Calculated properties

yttrium scandium indium nitride (YSc2InN) [No. 123] / r²SCAN / C11 202 GPa / C12 67.0 GPa / C13 44.9 GPa / C33 221 GPa / C44 73.9 GPa / C66 97.9 GPa
Ca2Ag3Au2 intermetallic [No. 12] / r²SCAN / C44 37.7 GPa / C55 19.6 GPa / C66 25.8 GPa / C15 0.5 GPa / C25 13.7 GPa / C35 -1.9 GPa
iron nickel silicide (Fe3NiSi4) [No. 146] / r²SCAN / C11 412 GPa / C12 134 GPa / C13 129 GPa / C33 430 GPa / C44 129 GPa / C14 -7.8 GPa
C28H34 [No. 2] / r²SCAN+rVV10 / C44 10.6 GPa / C55 9.1 GPa / C66 7.3 GPa / C14 2.5 GPa / C15 3.4 GPa / C16 0.3 GPa
La2NiS [Cmcm] / r²SCAN / C44 26.0 GPa / C55 54.7 GPa / C66 10.2 GPa
AgSn4 intermetallic [No. 125] / r²SCAN / C11 82.0 GPa / C12 52.2 GPa / C13 39.0 GPa / C33 54.2 GPa / C44 9.4 GPa / C66 8.6 GPa
monoclinic TaTe2 [No. 12] / r²SCAN+rVV10 / C44 34.7 GPa / C55 21.3 GPa / C66 32.9 GPa / C15 3.0 GPa / C25 5.3 GPa / C35 26.5 GPa
Ba2(CN2)BrCl [No. 8] / r²SCAN+rVV10 / C11 82.2 GPa / C12 30.5 GPa / C13 36.0 GPa / C22 53.7 GPa / C23 30.4 GPa / C33 41.1 GPa